Calculated properties

crystal & symmetry & method & bulk elastic modulus [GPa] \\
\hline
BaSnGe & Pnma & r2SCAN meta-GGA & 25 \\
ScBr2Cl & C2/m & r2SCAN+D4 & 19 \\